DFT results

Formula & Symmetry & System & Method & Remark & Result \\
\hline
CGe$_2$Si$_8$Sn & P1 & - & PET-OMAD-S (machine-learned potential) & - & formation energy 0.16 eV per atom \\
4H-CSi & P6$_3$mc & (10$\bar{1}$0) face, d$_{slab}$ = 8.0 Å, hydrogen termination & r²SCAN & - & electron affinity 2.07 eV \\
rock-salt SrS & Fm-3m & Sc substituting for Sr, 1 in 16 & GGA-PBE & doubtful: the moment doesn't fit the electron count, so bands are partly filled on this k-mesh & net spin moment of the cell 0.778 μB; largest spin moment on one atom 0.246 μB \\
rhombohedral O$_3$V$_2$ & - & (0001) face, 4.7 Å thick & GGA-PBEsol & - & magnetic moment 0.78 μB per atom \\
α-Al & - & - & GGA-PBE & - & density of states within about 0.2 eV of the Fermi level 0.410 states/eV per atom \\
CGe$_3$Si$_2$ & P3m1 & neutral $\mathrm{Vac_{Ge}}$ (next to 3 Ge and 1 Si), vs. pure elements, 24 atoms/cell & PET-OMat-S (machine-learned potential) & - & formation energy 1.37 eV \\
Ge7Si3 & R3m & - & GFN1-xTB (tight binding) & - & bulk modulus 74 GPa \\
Cu4BN2Cl & P4/mmm & neutral B vacancy, 32-atom cell & WC & doubtful: the moment doesn't fit the electron count, so bands are partly filled on this k-mesh & net spin moment of the cell 2.777 μB; largest spin moment on one atom 0.638 μB \\
O$_2$Sn & P4$_2$/nmc & neutral $\mathrm{Sn_{i}}$, simulation box of 24 atoms & GGA-PBE & - & largest shift of a host atom 0.387 Å \\
AgSeTl & Pnma & (010) face, 9.4 Å thick & HSE06@PBE & - & calculated band gap 1.88 eV \\
AlAs$_3$Ga$_2$ & P3m1 & (11$\bar{2}$0) face, 8.0 Å thick & PET-OMat-S (machine-learned potential) & - & surface energy 0.60 J/m² \\
CuGaO$_8$W$_2$ & P2 & neutral $\mathrm{Vac_{W}}$ (6-fold site), vs. pure elements, 24 atoms/cell & r²SCAN & - & formation energy 12.21 eV \\
GeO$_8$Sn$_2$Zn$_2$ & C2/m & - & MACE-MPA-0 (machine-learned potential) & - & shear modulus (Hill average) 30.05 GPa; Young's modulus (Hill average) 76.41 GPa; Poisson's ratio (Hill average) 0.271; longitudinal speed of sound in a polycrystal 4.235 km/s; transverse speed of sound in a polycrystal 2.372 km/s; elastic Debye temperature 329.2 K \\
MoS$_4$Se$_4$W$_3$ & Pmm2 & neutral $\mathrm{W_{S}}$ (next to 1 Mo and 2 W), simulation box of 24 atoms & HSE & doubtful & calculated widest gap near the Fermi level 0.706 eV \\
Au$_3$Li & - & (111) slab, t ≈ 9 Å, outermost Au atoms replaced with Hg & GGA-PBEsol & - & mean distance to the nearest neighbour 2.779 Å; height between the outermost atoms 7.577 Å; distance from a replaced site to the nearest atom of the rest of the film 2.841 Å \\
MnP-type AsMo & - & (100) face, 6.1 Å thick & GGA-PBE & - & surface energy 1.94 J/m² \\